Q: What does hybrid DFT (HSE06) give for vanadium-site Na (Na_V) in Mg3O8V2 [Cmce] (1-in-4 replacement)?
A: The calculated E_gap (HOMO-LUMO) is 1.982 eV, the net spin magnetisation per cell is 4 μ_B and the largest single-site spin moment (m_max) is 0.842 μ_B.